Computed values

Crystal & Space group & Method & Temperature coefficient of resistivity at 300 K [% per K] & Electrical resistivity at 77 K [micro-ohm cm] & Lowest 8 nm nanowire resistivity among the three axes at 300 K [micro-ohm cm] & Current-weighted MFP at 300 K [nm] & Drude scattering time τ at 300 K [fs] & κ_e (Wiedemann–Franz, 300 K) [W/m-K] \\
\hline
HfVSi & P4/nmm & PBEsol+SOC & 0.40 & 1.8 & 33 & 9.9 & 21 & 41 \\
Mg14ZnIn & P4/mmm & r²SCAN & 0.36 & 1.0 & 19 & 17 & 15 & 120 \\